| formula | space group | theory | cohesive energy [eV/atom] |
|---|---|---|---|
| Al2GaN3 | Imm2 | AFQMC | 5.421 |
| strontium acetylide | P42/mnm | AFQMC | 5.687 |
| cubic calcium metagermanate perovskite | - | AFQMC | 5.291 |
| barium trisulfide | P-421m | AFQMC | 4.044 |